DFT results

Calculations on the beryllium mercury sulfide BeHg3S4 (I-42m) with DFT (r2SCAN) (remark: without LO-TO splitting) yield a highest Γ-point phonon frequency of 490 cm-1.